Computed values

We ran PBE+U on CrTi3Rb2O9 (C2/m) and found that its magnetization M is 0.00 μB/atom.
When Ni2Y2BaO7 (I4/mmm) is calculated with DFT-r2SCAN, the magnetization M is 0.17 μB/atom.
We ran DFT-PBEsol on CuGd2O4 (I4/mmm) and found that its magnetization M is 2.00 μB/atom.
We ran DFT-PBEsol on RuCuBaYO5 (P4mm) and found that its magnetization M is 0.04 μB/atom.